| formula | space group | theory | result |
|---|---|---|---|
| Fe₃Ni₃Pt₂ | #47 | r²SCAN+SOC | magnetic anisotropy constant K 2.98 MJ/m³; MAE 0.31 meV per magnetic atom; anisotropy field Ba 5.2 T; κ (magnetic hardness) 1.35; upper limit of the energy product 410 kJ/m³ |
| Ti₂WFe | #123 | r²SCAN+SOC | magnetic anisotropy constant K 1.13 MJ/m³; MAE 0.42 meV per magnetic atom |